Computed values

(100)-oriented Tl5BiTe4 surface [C2/m, monoclinic], 9.6 Å thick film by DFT (LDA) => E_vac − E_CBM 3.7 eV
(010)-oriented SnGeSi surface [Imma, orthorhombic], slab thickness 8.4 Å, H-passivated by DFT-PBEsol => E_vac − E_CBM 3.8 eV
(100)-oriented K2CdSbH surface [P21/m, monoclinic], 21.2 Å thick film by HSEsol => E_vac − E_CBM 0.9 eV
CuNb2O6 (copper niobate) [P-1, triclinic], (100)-oriented surface, 3.6 Å thick film by HLE16 (remark: not the ground state) => E_vac − E_CBM 7.9 eV
(010)-oriented K2PbSSe surface [P21/m, monoclinic], 10.8 Å thick film by HISS => E_vac − E_CBM 2.3 eV
PuOBr (plutonium oxybromide) [P4/nmm, tetragonal], (100)-oriented surface, 8.1 Å thick film by PBEsol+U => E_vac − E_CBM 2.7 eV
(100)-oriented BeAg2SnS4 surface [I-4, tetragonal], 5.6 Å thick film by DFT-HSE06 => E_vac − E_CBM 3.3 eV
RbNaS [P4/nmm], (100) surface, 9.3 Å film by DFT-PBEsol => E_vac − E_CBM 1.6 eV
In2Se (indium(I) selenide) [C2/m, monoclinic], (001)-oriented surface, 12.2 Å thick film by DFT-HSE06 => E_vac − E_CBM 3.7 eV
In3Ga3SSe5 [Cm, monoclinic], two-dimensional crystal, 1-layer-thick film by r2SCAN+rVV10 (remark: doubtful) => E_vac − E_CBM 4.1 eV
YBiO3 [R-3], (0001) surface, 19.7 Å film by MS1 => E_vac − E_CBM 3.3 eV
In2ZrSe3 [P21/m, monoclinic], two-dimensional crystal, 1-layer-thick film by r2SCAN+rVV10 => E_vac − E_CBM 4.1 eV
Pb5CdSe6 [C2/m], (010) surface, 19.1 Å film by DFT-r2SCAN => E_vac − E_CBM 3.8 eV
GaAl4PSb4 [Imm2], (100) surface, 6.4 Å film by DFT-HSE06 => E_vac − E_CBM 4.8 eV
(110)-oriented BeGeN2 surface [I-42d, tetragonal], 4.4 Å thick film by DFT (LDA) => E_vac − E_CBM 4.8 eV
MgAl2Se4, In_Al in a sheet, on 1 of 8 sublattice sites by DFT-r2SCAN => E_vac − E_CBM 3.7 eV
SrCaCu2As2 [P-3m1], (11-20) surface, 6.3 Å film by DFT-PBEsol => E_vac − E_CBM 3.8 eV
CsCrSe2 [R-3m], (11-20) surface, 9.6 Å film by r2SCAN+rVV10 => E_vac − E_CBM 2.8 eV
Na2LiPSe4 [I-4], (100) surface, 14.2 Å film by AM05 => E_vac − E_CBM 3.5 eV
YHSe2 [P21/m, monoclinic], two-dimensional crystal, 1-layer-thick film by N12-SX => E_vac − E_CBM 3.7 eV
(100)-oriented KCd2F5 surface [Immm, orthorhombic], 7.0 Å thick film by DFT-HSE06 => E_vac − E_CBM 2.9 eV
ordered BiSbS1.5Te1.5 [Pm, monoclinic], two-dimensional crystal, 1-layer-thick film by TASK => E_vac − E_CBM 4.0 eV
(010)-oriented Ag2CdSiSSe3 surface [Cm, monoclinic], 4.1 Å thick film by DFT-r2SCAN => E_vac − E_CBM 3.4 eV
(100)-oriented In2GaPSb2 surface [I-4m2, tetragonal], 8.7 Å thick film by r2SCAN+SOC => E_vac − E_CBM 3.9 eV
Fe2P2O7 (ferrous pyrophosphate) [C2/m, monoclinic], (010)-oriented surface, 11.9 Å thick film by DFT-PBEsol (remark: doubtful: the cells may differ in a second way, such as a distortion that only some of them made, so their differences needn't come from the stated change) => E_vac − E_CBM 4.6 eV
BiSbTe3, Bi_Sb^× in a sheet, 20-site supercell by PBE0@PBE => E_vac − E_CBM 3.9 eV
(001)-oriented Al2GeO5 surface [Cmcm, orthorhombic], 9.4 Å thick film by PBEsol+D3 => E_vac − E_CBM 4.0 eV
(11-20)-oriented CuGePSe surface [R3m, rhombohedral], 9.6 Å thick film by DFT (LDA) => E_vac − E_CBM 4.9 eV
TlCuS [P4/nmm], sheet, 1 layer by DFT-HSE06 => E_vac − E_CBM 2.2 eV
Bi2STeI2 [Pm, monoclinic], two-dimensional crystal, 1-layer-thick film by DFT (LDA) (remark: doubtful) => E_vac − E_CBM 5.0 eV
(110)-oriented Cs2Al2P2S surface [C2/m, monoclinic], 11.2 Å thick film by DFT-r2SCAN => E_vac − E_CBM 0.9 eV
(100)-oriented YSc4N5 surface [I4/m, tetragonal], 3.6 Å thick film by DFT (LDA) => E_vac − E_CBM 2.9 eV